We ran rVV10 on a sheet of Hf2Sn2PtSe10 in Cm (2 layers) and found that its electron affinity is 5.15 eV. When the (100) surface of MnAg3S4 in I-42m (8.4 Å film) is calculated with DFT-HSE06 (remark: doubtful: it includes the strain energy of another functional's geometry), the surface energy is 0.30 J/m2. We ran DFT-HSE06 on Cu substituting for Ni in hexagonal perovskite BaNiO3 (1 of 6 replaced) and found that its calculated gap between filled and empty levels is 1.112 eV, its net spin moment of the cell is 1 μB and its largest spin moment on one atom is 0.406 μB. We ran r2SCAN+SOC on a tetragonal intermetallic Au2Sn(110) slab in I4/mmm (13.1-Å-thick slab) (remark: doubtful) and found that its density of states within about 0.2 eV of the Fermi level is 0.370 states/eV per atom. When a neutral Ge vacancy (site 2 of 6) in triclinic SnSi6CGe6 in P1 (28 atoms per supercell) is calculated with DFT-HSE06, the density of states within about 0.4 eV of the Fermi level is 0.119 states/eV per atom. When a (10-10) thin film of intermetallic MgRh2 (≈13 Å thick, Mg → Al substitution at the outermost Mg sites) is calculated with DFT-PBEsol, the work function is 4.62 eV. When Co2Ni2CuRu2 in Pm is calculated with DFT-r2SCAN, the density of states within about 0.4 eV of the Fermi level is 1.053 states/eV per atom, the spin polarisation near the Fermi level is -27.60 % and the largest spin moment on one atom is 2.023 μB. We ran DFT-HSE06 on monoclinic Sc2STe2 in Cm and found that its calculated smallest direct gap is 0.717 eV. We ran r2SCAN+SOC on a neutral Mg vacancy (6-fold site) in tetragonal intermetallic Mg2Pd in I41/amd (supercell of 48 atoms, under magnesium-rich conditions) (remark: doubtful: it includes the strain energy of another functional's geometry) and found that its defect formation energy is 1.69 eV. When Rb4IBr3F4 in Amm2 is calculated with DFT-PBEsol, the hole mass (harmonic mean over directions) is 1.872 m_e and the energy of mixing from RbIF and RbBrF in the I4/mmm structure is -3.822 meV/atom. We ran PET-OMat-S (machine-learned potential) on a neutral Ta vacancy in a sheet of platinum tantalum selenide PtTa2Se6 (27-atom supercell, referenced to the pure elements) and found that its defect formation energy is 4.83 eV. We ran DFT-r2SCAN on Cd substituting for Al in tetragonal intermetallic V2Ir3Al in P4/mmm (1 of 4 replaced) and found that its lattice constant a is 2.805 Å, its lattice constant c is 10.58 Å, its mean distance from the doped site to its 12 nearest neighbours is 2.741 Å and its change in volume per atom is 2.085 %. We ran DFT (LDA) on Ru and found that its density of states within about 0.4 eV of the Fermi level is 0.784 states/eV per atom. When orthorhombic CaSiO3 in Cmcm is calculated with rigid-ion Morse (force field), the shear modulus (Hill average) is 114.0 GPa, the Young's modulus (Hill average) is 289.8 GPa, the Poisson's ratio (Hill average) is 0.271, the longitudinal speed of sound in a polycrystal is 9.633 km/s, the transverse speed of sound in a polycrystal is 5.402 km/s and the elastic Debye temperature is 834.4 K. Measurements on CaSiO3 (wollastonite, P-1) find a longitudinal speed of sound of 7.48 km/s, a transverse speed of sound of 4.26 km/s and a Debye temperature of 594 K (from elastic constants). When P substituting for C in orthorhombic vanadium molybdenum carbide VMoC in Pca21 (1 of 8 replaced) is calculated with DFT-PBEsol, the substitution energy is 1.42 eV. When Cu substituting for Ni (4-fold site) in monoclinic intermetallic CaLa2Ni4Ga2 in C2/m (1 of 12 replaced) is calculated with DFT-r2SCAN, the density of states within about 0.4 eV of the Fermi level is 0.610 states/eV per atom. We ran DFT-HSE06 on rhombohedral potassium rhodium fluoride KRhF6 in R-3 and found that its volume is 15.8 Å³/atom. We ran BEEF-vdW on a cubic intermetallic NbRhCoGa(110) slab in F-43m (6.4-Å-thick slab) and found that its work function is 4.55 eV. When a tetragonal scandium hafnium phosphide ScHfP2(110) slab in I41/amd (5.5-Å-thick slab) is calculated with DFT-r2SCAN, the mean distance to the nearest neighbour is 2.539 Å, the distance between the film's outermost nuclei is 3.936 Å and the shortest distance between two atoms is 2.447 Å. We ran DFT-HSE06 on the (100) surface of TlCu3Se2 in C2/m (13.8 Å film) and found that its calculated smallest direct gap is 1.028 eV. When a neutral Ge-on-Rh antisite in Ba2RuRhGe2 in P-4m2 (24-atom cell) is calculated with DFT-r2SCAN, the density of states within about 0.4 eV of the Fermi level is 0.649 states/eV per atom. When Cl substituting for Te in 1T-TiTe2 in P-3m1 (1 of 18 replaced) is calculated with HSE06+D3(BJ) (remark: doubtful: it includes the strain energy of another functional's geometry), the substitution energy is -0.78 eV. When a neutral N vacancy in orthorhombic AgNCO in Cmcm (32-atom supercell, referenced to the pure elements) is calculated with rVV10 (remark: doubtful: the cell isn't fully relaxed), the defect formation energy is -0.93 eV. When a trigonal molybdenum cobalt nickel silicide Mo2CoNi2Si4(10-10) slab in P-3m1 (9.8-Å-thick slab) is calculated with SG4 (remark: doubtful: it includes the strain energy of another functional's geometry), the surface energy is 1.75 J/m2. When Ga substituting for Zn in orthorhombic Mg2ZnS2Se in Cmc21 (1 of 8 replaced) is calculated with SevenNet-l3i5+D3(BJ) (machine-learned potential), the substitution energy is 0.38 eV. When a hexagonal platinum arsenide PtAs(10-10) slab in P63/mmc (10.1-Å-thick slab) is calculated with DFT-HSE06 (remark: doubtful), the density of states within about 0.2 eV of the Fermi level is 0.461 states/eV per atom. When a 2D sheet of monoclinic W2ReS5Se in Cm (1-layer) is calculated with r2SCAN+D3(BJ), the density of states within about 0.2 eV of the Fermi level is 0.435 states/eV per atom. When Zn substituting for Ni in cubic intermetallic MgScNi4 in F-43m (1 of 16 replaced) is calculated with r2SCAN+rVV10 (remark: doubtful: it includes the strain energy of another functional's geometry), the substitution energy is -0.06 eV. When O substituting for Cl in rhombohedral Ba2NCl in R-3m (25% O substitution) is calculated with DFT-HSE06, the calculated gap between filled and empty levels is 1.343 eV and the net spin moment of the cell is 1 μB. We ran DFT-PBEsol on a rhombohedral zirconium titanium vanadium nitride ZrTi2VN4(11-20) slab in R-3m (6.0-Å-thick slab) and found that its density of states within about 0.2 eV of the Fermi level is 0.563 states/eV per atom. When the (110) surface of MnFeAl in P4/nmm (7.9 Å film) is calculated with DFT-PBEsol, the calculated band gap is 0.00 eV. We ran WC on a tetragonal intermetallic La2Ni2In(100) slab in P4/mbm (7.5-Å-thick slab) (remark: doubtful: it includes the strain energy of another functional's geometry) and found that its surface energy is 1.36 J/m2.